DFT results

HfTiMoSi6 [P2], Sc substituting for Ti, 1 in every 4 substituted by r2SCAN+SOC => average DOS within approximately ±0.4 eV of the Fermi level 0.276 states/eV per atom
Ti [P6/mmm], Zr substituting for Ti (14-fold site), 1 in 36 by BEEF-vdW => average DOS within approximately ±0.4 eV of the Fermi level 1.225 states/eV per atom
Ti3Ag2 [I4/mmm], Pb substituting for Ag, 1 in every 18 substituted by PBEsol => average DOS within approximately ±0.4 eV of the Fermi level 1.102 states/eV per atom
fluorite-type PtSn2, Fe substituting for Pt, 1 in every 8 substituted by HSE03 (remark: doubtful) => average DOS within approximately ±0.4 eV of the Fermi level 0.249 states/eV per atom
BaPd6Sb4 [P-6m2], neutral Sb antisite on the Pd site (11-fold site), 33-atom simulation cell by HSE12 => average DOS within approximately ±0.4 eV of the Fermi level 0.311 states/eV per atom
LaPt4Zn2Al [R-3m] by r²SCAN => average DOS within approximately ±0.4 eV of the Fermi level 0.413 states/eV per atom
HfPdSb [Pnma], Bi substituting for Sb, 1 in 8 by r²SCAN => average DOS within approximately ±0.4 eV of the Fermi level 0.372 states/eV per atom
Fe6CoPt [P4/mmm] by LDA => average DOS within approximately ±0.4 eV of the Fermi level 0.811 states/eV per atom, spin polarization near the Fermi level -41.98 %, largest atomic spin magnetic moment 2.727 μ_B
Ca5Zn3 [Fmmm], Cu substituting for Zn (8-fold site), 1 in every 12 substituted by PBEsol => average DOS within approximately ±0.4 eV of the Fermi level 0.877 states/eV per atom
sudovikovite (PtSe2), Ti substituting for Pt, 1 in every 9 substituted by rev-vdW-DF2 => average DOS within approximately ±0.4 eV of the Fermi level 0.286 states/eV per atom
Si5C7 [Pmm2], Bi substituting for Si (site 4 of 5), 1 in every 20 substituted by HSEsol => average DOS within approximately ±0.4 eV of the Fermi level 0.117 states/eV per atom
UCr6P4 [P-6m2] by r²SCAN => average DOS within approximately ±0.4 eV of the Fermi level 1.106 states/eV per atom
Ni2Ge [P-62m] by HISS => average DOS within approximately ±0.4 eV of the Fermi level 0.193 states/eV per atom
L12 Pt3Ag [Pm-3m], As substituting for Ag, 1 in every 8 substituted by r²SCAN => average DOS within approximately ±0.4 eV of the Fermi level 0.784 states/eV per atom
MgCr5Se8 [F-43m] by TPSS (remark: doubtful: the average over energy may be far from the value at the Fermi level itself, and can even change the other way) => average DOS within approximately ±0.4 eV of the Fermi level 0.292 states/eV per atom
Ta2Nb2TiC5 [R3m], vanadium substituting for Nb (site 2 of 2), 1 in every 8 substituted by r2SCAN+SOC => average DOS within approximately ±0.4 eV of the Fermi level 0.330 states/eV per atom
L12 NbRu3, Zr substituting for Nb, Zr doping level: 11.1% by HSE06 => average DOS within approximately ±0.4 eV of the Fermi level 0.867 states/eV per atom
Zr4MoIn3 [P4/mmm], neutral In vacancy (12-fold site), 32-atom cell by HSE12s => average DOS within approximately ±0.4 eV of the Fermi level 0.500 states/eV per atom
AgTeF6 [P-31c], Bi substituting for Te, 1 in every 4 substituted by vdW-DF2 => average DOS within approximately ±0.4 eV of the Fermi level 0.191 states/eV per atom
CsMnVCl6 [P312], neutral Cu interstitial, 27-atom simulation cell by optPBE-vdW => average DOS within approximately ±0.4 eV of the Fermi level 0.459 states/eV per atom, spin polarization near the Fermi level 92.15 %, net spin magnetisation per cell 22 μ_B, largest atomic spin magnetic moment 4.427 μ_B
TiW2Al9 [Fmmm] by r²SCAN => average DOS within approximately ±0.4 eV of the Fermi level 0.339 states/eV per atom, energy relative to the composition-weighted average of TiAl3 and WAl3 in their I4/mmm forms -41.58 meV atom⁻¹
Ga4N2PSb [Amm2] by PBEsol => average DOS within approximately ±0.4 eV of the Fermi level 0.154 states/eV per atom
monoclinic Pt3Si by r2SCAN+rVV10 => average DOS within approximately ±0.4 eV of the Fermi level 0.298 states/eV per atom
Ti3AgCu4 [Pmm2], neutral missing Ag atom, 32-atom simulation cell by PBEsol => average DOS within approximately ±0.4 eV of the Fermi level 0.852 states/eV per atom
Nb3Mn2Ru [P4/mmm] by MS0 => average DOS within approximately ±0.4 eV of the Fermi level 0.582 states/eV per atom
IrPtSi [F-43m], neutral missing Pt atom, 48-atom simulation cell by PBEsol => average DOS within approximately ±0.4 eV of the Fermi level 0.362 states/eV per atom
W2IrPt [P4/mmm], neutral Pt antisite on the W site, 36-atom simulation cell by HSE06 => average DOS within approximately ±0.4 eV of the Fermi level 0.494 states/eV per atom
La2Pt3IrSn4 [C222], neutral missing Sn atom (site 1 of 3), 30-atom simulation cell by HSE06 => average DOS within approximately ±0.4 eV of the Fermi level 0.491 states/eV per atom
CaZn2 [P63/mmc], neutral missing Zn atom (6-fold site), 36-atom simulation cell by vdW-DF2 => average DOS within approximately ±0.4 eV of the Fermi level 0.516 states/eV per atom
Sr3Nb2O7 [I4/mmm], Ta substituting for Nb, 1 in 4 by r²SCAN => average DOS within approximately ±0.4 eV of the Fermi level 0.233 states/eV per atom
Au4InBi [Cmcm] by HSE06 (remark: doubtful: it relaxed to a cell whose proportions differ from the given one's by over 8%) => average DOS within approximately ±0.4 eV of the Fermi level 0.285 states/eV per atom
CaLa2CoBi [P2/m] by PBEsol => average DOS within approximately ±0.4 eV of the Fermi level 0.610 states/eV per atom